Calculated properties

Crystal, Case, Theory, Remark, Segregation energy relative to a substitutional site in bulk Mo (negative = favorable segregation) [eV]
Y at the Σ17 (530)[001] symmetric tilt grain boundary in bcc Mo, "substituting for Mo 0.5 Å from the boundary plane, one solute atom per 0.87 nm²", r2SCAN, this method missed its lab check, 0.06